Calculated properties

formula & case & theory & remark & barrier height from the adsorbed reactant to the transition state [eV] & reverse barrier height, E$_{b}$,rev, from products at infinite separation on the surface [eV] \\
\hline
the reaction CH3CH2OH* → CH3CH2O* + H* on Ru(0001) precovered with 1.3 PhEt per nm² & 1.59 nm² cell, PhEt: ethylbenzene & r²SCAN+rVV10//rev-vdW-DF2 & the same calculation in rev-vdW-DF2 missed its lab check on clean surfaces' barriers & 0.72 & 1.46 \\